DFT results

(10-10) face of beta-Si3N4, initially unpassivated, after 1.5 N per square nanometer are each substituted with 3 F, surface unit cell of 1.32 nm² by rev-vdW-DF2//r2SCAN+rVV10 (remark: a rebuilt layer, which a real surface needn't reach) → shift of the vacuum level from the unmodified surface (against the potential deep in the slab) 0.38 eV